DFT results

Q: What does r2SCAN+rVV10 give for fluorinated monoclinic HfO2(001), with 7.6 bridging F per nm², after adsorbing 5.7 HF per nm² (1.05 nm² cell) (remark: a rebuilt layer, which a real surface needn't reach; from a provisional projection; the starting surface has a lower form)?
A: The mean ICOHP of the intact O–Hf back bonds before modification, for surface O bonded to 1 H of the added atoms is -7.29 eV and the final-state average ICOHP of the unbroken back bonds to Hf of surface O atoms having 1 added H neighbours is -4.87 eV.